First-principles data

optPBE-vdW predicts that NiSiGe [#216] (on the lattice of NiAlGe) has a magnetic moment of 0.00 μB/atom.
DFT-PBEsol predicts that SrSiP2 [#122] (remark: doubtful) has a mean electronic relative permittivity of 10.19 and a long-wavelength refractive index (mean over directions) of 3.193.